r2SCAN+rVV10 predicts that Bi₄Sc₃Ca₂ (P2₁/c) has a shortest Sc–Bi bond length of 2.95 angstrom and a shortest Ca–Bi bond length of 3.08 angstrom. r2SCAN+rVV10 predicts that In4Sb3P (Pmm2) has a shortest In–P bond length of 2.57 angstrom and a shortest In–Sb bond length of 2.79 angstrom. r²SCAN predicts that Zn₃AuSr₂Ge₄ (P4̄m2) has a shortest Zn–Ge bond length of 2.48 angstrom, a shortest Au–Ge bond length of 2.63 angstrom and a shortest Sr–Ge bond length of 3.33 angstrom. r2SCAN+rVV10 gives UAgTlS₃ (Cmcm) a shortest Ag–S bond length of 2.47 angstrom, a shortest U–S bond length of 2.72 angstrom and a shortest Tl–S bond length of 3.14 angstrom.